Computed values

Q: What does r²SCAN+rVV10 give for polar orthorhombic ZrO₂ (space group Pca2_1) with 3.12% of the cations replaced by Lu and 3.12% by Nb (zero stress, one Zr₃₀LuNbO₆₄ special quasirandom structure (SQS))?
A: The effective coordination number (ECN) of Lu is 6.8, the mean bond length of lutetium atoms is 2.231 Å, the effective coordination number (ECN) of Zr is 6.7, the mean bond length of zirconium atoms is 2.146 Å, the effective coordination number (ECN) of Nb is 6.4 and the mean bond length of niobium atoms is 2.043 Å.

Task: estimate the r²SCAN+rVV10 result for antipolar orthorhombic (Pbca) Hf₀.₅Zr₀.₅O₂ co-doped with 12.5 cat.% Lu and 12.5 cat.% Ta (zero stress, one Hf₁₂Zr₁₂Lu₄Ta₄O₆₄ special quasirandom structure (SQS)).
Answer: effective coordination number (ECN) of Lu 6.8, mean bond length of lutetium atoms 2.225 Å, effective coordination number (ECN) of Hf 6.8, mean bond length of hafnium atoms 2.136 Å, effective coordination number (ECN) of Zr 6.8 and mean bond length of zirconium atoms 2.146 Å

Task: estimate the r²SCAN+rVV10 result for Lu:HfO₂ in the antipolar Pbca phase, 18.8 cation% Lu, with compensating V_O on 4.69% of O sites (zero stress, one Hf₂₆Lu₆O₆₁ special quasirandom structure (SQS)).
Answer: effective coordination number (ECN) of Lu 6.6, mean bond length of lutetium atoms 2.252 Å, effective coordination number (ECN) of Hf 6.6, mean bond length of hafnium atoms 2.124 Å, effective coordination number (ECN) of O 3.4 and mean bond length of oxygen atoms 2.142 Å

Q: What does r²SCAN+rVV10 give for tetragonal (P42/nmc) ZrO2 with Lu on 6.25% of the cation sites and compensating vacancies on 1.56% of the O sites (clamped to the polar phase's (111) plane at -2% biaxial strain, in its own lowest orientation, one quasi-random Zr30Lu2O63 cell)?
A: The effective coordination number (ECN) of Lu is 7.6, the mean bond length of lutetium atoms is 2.277 Å, the effective coordination number (ECN) of Zr is 6.7, the mean bond length of zirconium atoms is 2.150 Å, the effective coordination number (ECN) of O is 3.4 and the mean bond length of oxygen atoms is 2.157 Å.

Task: estimate the r²SCAN+rVV10 result for antipolar orthorhombic (Pbca) ZrO₂ co-doped with 3.12 cat.% Lu and 3.12 cat.% Ta (zero stress, one Zr₃₀LuTaO₆₄ special quasirandom structure (SQS)).
Answer: effective coordination number (ECN) of Lu 6.9, mean bond length of lutetium atoms 2.234 Å, effective coordination number (ECN) of Zr 6.8, mean bond length of zirconium atoms 2.149 Å, effective coordination number (ECN) of Ta 6.7 and mean bond length of tantalum atoms 2.051 Å

Task: estimate the r²SCAN+rVV10 result for P42/nmc tetragonal Hf₀.₅Zr₀.₅O₂, Lu on 12.5% of cation sites, compensating O vacancies on 3.12% of O sites (zero stress, one Hf₁₄Zr₁₄Lu₄O₆₂ special quasirandom structure (SQS)).
Answer: effective coordination number (ECN) of Lu 7.4, mean bond length of lutetium atoms 2.279 Å, effective coordination number (ECN) of Hf 6.7, mean bond length of hafnium atoms 2.138 Å, effective coordination number (ECN) of Zr 6.9 and mean bond length of zirconium atoms 2.160 Å

Task: estimate the r²SCAN+rVV10 result for (Lu, Nb)-codoped t-HfO₂ (P42/nmc) with dopants on 12.5% and 12.5% of cation sites, respectively (zero stress, one Hf₂₄Lu₄Nb₄O₆₄ special quasirandom structure (SQS)).
Answer: effective coordination number (ECN) of Lu 7.7, mean bond length of lutetium atoms 2.278 Å, effective coordination number (ECN) of Hf 6.7, mean bond length of hafnium atoms 2.139 Å, effective coordination number (ECN) of Nb 4.3 and mean bond length of niobium atoms 1.918 Å

Q: What does r²SCAN+rVV10 give for Lu/Ta co-substituted Hf₀.₅Zr₀.₅O₂ (monoclinic, P21/c) with cation fractions of 6.25% and 6.25%, respectively (zero stress, one Hf₁₄Zr₁₄Lu₂Ta₂O₆₄ special quasirandom structure (SQS))?
A: The effective coordination number (ECN) of Lu is 6.7, the mean bond length of lutetium atoms is 2.218 Å, the effective coordination number (ECN) of Hf is 6.7, the mean bond length of hafnium atoms is 2.127 Å, the effective coordination number (ECN) of Zr is 6.7 and the mean bond length of zirconium atoms is 2.140 Å.

Task: estimate the r²SCAN+rVV10 result for Lu/Ta co-substituted ZrO₂ (monoclinic, P21/c) with cation fractions of 6.25% and 6.25%, respectively (zero stress, one Zr₂₈Lu₂Ta₂O₆₄ special quasirandom structure (SQS)).
Answer: effective coordination number (ECN) of Lu 6.8, mean bond length of lutetium atoms 2.222 Å, effective coordination number (ECN) of Zr 6.7, mean bond length of zirconium atoms 2.141 Å, effective coordination number (ECN) of Ta 6.6 and mean bond length of tantalum atoms 2.046 Å

Task: estimate the r²SCAN+rVV10 result for polar orthorhombic (Pca21) HfO2 with Lu on 6.25% of the cation sites and compensating vacancies on 1.56% of the O sites (stress-free, one quasi-random Hf30Lu2O63 cell).
Answer: effective coordination number (ECN) of Lu 6.3, mean bond length of lutetium atoms 2.214 Å, effective coordination number (ECN) of Hf 6.7, mean bond length of hafnium atoms 2.129 Å, effective coordination number (ECN) of O 3.4 and mean bond length of oxygen atoms 2.132 Å

Task: estimate the r²SCAN+rVV10 result for P42/nmc tetragonal HfO₂, Lu on 12.5% of cation sites, compensating O vacancies on 3.12% of O sites (zero stress, one Hf₂₈Lu₄O₆₂ special quasirandom structure (SQS)) (remark: the tetragonal cell is distorted, and is tetragonal only on average).
Answer: effective coordination number (ECN) of Lu 7.4, mean bond length of lutetium atoms 2.278 Å, effective coordination number (ECN) of Hf 6.8, mean bond length of hafnium atoms 2.141 Å, effective coordination number (ECN) of O 3.5 and mean bond length of oxygen atoms 2.156 Å